DFT results

crystal	space group	case	theory	remark	result
tetragonal Ti2WGe2	P4/mbm, tetragonal	zirconium-on-titanium substitution, substitution level 1/12	SG4	-	density of states within about 0.4 eV of the Fermi level 0.446 states/eV per atom
Nb2IrPd	-	film, in (110) orientation,, roughly 8 Å in thickness, outermost Nb sites occupied by Ti	vdW-DF2	-	work function 3.85 eV
monoclinic LaYTl2S4	P2/m, monoclinic	selenium-on-sulfur substitution (next to 2 La, 3 Tl and 1 Y), substitution level 1/16	PBEsol	-	calculated widest gap near the Fermi level 1.455 eV; calculated gap between filled and empty levels 1.455 eV
orthorhombic LiCd2La3Pd3	Amm2, orthorhombic	-	r2SCAN	doubtful: it includes the strain energy of another functional's geometry	energy of mixing from LiLaPd and CdLaPd in the P-62m structure 2.506 meV/atom
NbMo2Se4Te2	-	chromium-on-molybdenum substitution (next to 6 Se) in a sheet, substitution level 1/6	r2SCAN	doubtful: the cells may differ in a second way, such as a distortion that only some of them made, so their differences needn't come from the stated change	substitution energy 0.95 eV
trigonal Fe5Si (10-10) surface	P-3m1, trigonal	film thickness 6.8 Å	EV93	-	density of states within about 0.2 eV of the Fermi level 0.802 states/eV per atom; spin polarisation near the Fermi level -32.69 %; largest spin moment on one atom 2.655 μB
orthorhombic Sr3InAlSi2 (100) surface	Imm2, orthorhombic	film thickness 8.5 Å	LDA	-	work function 2.89 eV
monoclinic HfZrS4	Cm, monoclinic	-	r2SCAN+D3(BJ)	-	mean distance from Zr to its 6 nearest neighbours 2.560 Å; mean distance from Hf to its 6 nearest neighbours 2.537 Å
monoclinic Y6GaAs2Se3	C2/m, monoclinic	neutral carbon interstitial, pure-element reservoirs, 36-atom supercell	PET-OMat-S (machine-learned potential)	-	defect formation energy 1.25 eV
monoclinic Sb3AsS6	P21/m, monoclinic	atomically thin sheet, 2 layers thick	optB86b-vdW	-	calculated band gap 0.54 eV
tetragonal HfPtPdCu	I-4m2, tetragonal	-	HSE06	-	calculated band gap 0.00 eV
rock-salt ScS	Fm-3m, cubic	magnesium-on-scandium substitution, substitution level 1/16	LDA	doubtful: it includes the strain energy of another functional's geometry	substitution energy 1.73 eV
tetragonal HfGeO4	I41/a, tetragonal	vanadium-on-germanium substitution, substitution level 1/4	N12	-	calculated widest gap near the Fermi level 2.081 eV; calculated gap between filled and empty levels 0.297 eV
triclinic LaFeAl11	P-1, triclinic	neutral native aluminum interstitial, pure-element reservoirs, 26-atom supercell	PET-MAD-S 1.6 (machine-learned potential)	-	defect formation energy 2.68 eV
Os2O2BrCl3	C2	-	RPA@r2SCAN	-	energy of formation -0.66 eV/atom
orthorhombic Fr4Zn2Cd2SbAs3	Imm2, orthorhombic	-	PET-MAD-S 1.6 (machine-learned potential)	-	highest zone-centre vibration of the computed cell 231.3 cm⁻¹; energy of mixing from Fr2ZnCdAs2 and Fr2ZnCdSb2 in the P-6m2 structure 23.76 meV/atom
HgMgZn2Te4	Pm	-	WC	-	hole mass (harmonic mean over directions) 0.188 m_e; energy of mixing from HgZn3Te4 and HgMg3Te4 in the Pmm2 structure 4.249 meV/atom
triclinic KGeCl3	P-1, triclinic	neutral native germanium interstitial, pure-element reservoirs, 30-atom supercell	LDA	doubtful: it includes the strain energy of another functional's geometry	defect formation energy 1.47 eV
orthorhombic HfPdSi	Pnma, orthorhombic	nickel-on-palladium substitution, x_Ni = 25%	r2SCAN+rVV10+SOC	-	calculated gap between filled and empty levels 0.000 eV
monoclinic TaNb2W8 (001) surface	C2/m, monoclinic	film thickness 13.7 Å	r2SCAN+rVV10	-	calculated band gap 0.00 eV
monoclinic CaH2ZnSiO5	Cc, monoclinic	nitrogen-on-oxygen substitution (site 5 of 5), substitution level 1/20	HSE06	doubtful	calculated widest gap near the Fermi level 2.653 eV
tetragonal Mn2IrCo2NiGa2	P-4m2, tetragonal	iron-on-cobalt substitution (site 1 of 2), substitution level 1/8	r2SCAN+rVV10	-	substitution energy 0.82 eV
ZrBrCl	-	atomically thin sheet	r2SCAN+rVV10+SOC	doubtful	electron affinity 3.10 eV
high-temperature La2WO6 (100) surface	-	film thickness 11.0 Å	TASK	-	ionization energy 7.13 eV